Simulation summary

Calculations on CsBa2AsBr2 in P-6m2 (+1.5% biaxial strain in the (0001) plane) with DFT-PBEsol yield a calculated smallest direct gap of 1.089 eV.

With DFT-PBE, we obtain for CsKTeCl6 in No. 216 (+3% biaxial strain in the (111) plane) a volume of 34.1 Å³ per atom.

Calculations on a sheet of InSe with r2SCAN+D4 yield an ionization potential of 6.23 eV.

With DFT-r2SCAN, we obtain for barium zirconium titanium oxide (Ba2ZrTiO6) in No. 123 (-1% uniaxial strain along [001]) a lattice constant a of 5.798 Å, a lattice constant c of 4.085 Å, a density of 6.163 g/cm³, a mean distance to the nearest neighbour of 2.184 Å, a shortest distance from Ba to its first shell of neighbours of 2.895 Å and a longest distance from Ba to its first shell of neighbours of 2.899 Å.